DFT results

NaLiZnSe2 (C2/m, no. 12), (110) surface plane, slab thickness = 15.2 Å / DFT-HSE06 / computed E_gap: 2.77 eV
In7Te (Fm-3m), neutral N interstitial, 32-atom cell, Te-rich / DFT-PBEsol / defect formation enthalpy ΔHf: 1.55 eV
Y2VAsO8 (I-4m2) / PET-OMat-S+D3(BJ) (machine-learned potential) / bulk modulus B: 132 GPa
NiAsS (Pca21), (010) surface, 11.2 Å film / DFT-r2SCAN (remark: doubtful: a label or description may not fit the structure that was computed) / vacuum work function: 5.00 eV
dicobalt silicide (Pnma, no. 62), Fe on the Si site (Fe_Si), 1 of 8 replaced / MACE-MPA-0 (machine-learned potential) / substitution energy: 1.88 eV
Sc2PdPt3Zn3 (Cm, no. 8) / DFT-r2SCAN / volume: 15.6 Å3/atom
VSnSSe3 (Pm, no. 6), 2D sheet, 1 layer thick / rev-vdW-DF2 / average DOS within approximately ±0.2 eV of the Fermi level: 0.604 states/eV per atom / spin polarization near the Fermi level: 62.33 % / largest local spin magnetic moment μ_spin: 1.002 Bohr magnetons
A15 Ta3Au, Lu on the Au site (Lu_Au), 1 of 8 replaced / DFT-r2SCAN / lattice parameter a: 5.230 angstrom / ⟨dNN⟩ (dopant site, 12-fold coordination): 2.948 angstrom / per-atom volume change ΔV/V0: 1.141 %